{"compound": "silver chloride (AgCl)", "space_group": "No. 186", "system": "(10-10) surface, 3.6 Å thin film", "method": "HSE06@PBE", "ionization potential [eV]": 6.64, "lab value": "AgCl (Fm-3m): ionisation energy = 6 eV (photoemission threshold)"}